formula  space group  theory  colour CIELAB (L*)  colour CIELAB (a*)  colour CIELAB (b*)  colour CIELAB (C*)
La2Pd2Si  No. 15  r²SCAN  77  -1  8  8